Computed values

r²SCAN+rVV10 run on zinc- and tantalum-doped TiO2 anatase (4 Zn and 8 Ta in place of titanium in 12 formula units), lowest arrangement found, stress-free, space group P-1 (remark: not checked against measurements) finished: mean bond length of Ta = 1.970 Å, shortest bond of Ta = 1.853 Å, effective coordination number of Ta = 5.7, largest displacement of Ta from its ideal site = 0.10 Å, mean bond length of Zn = 2.067 Å, shortest bond of Zn = 1.953 Å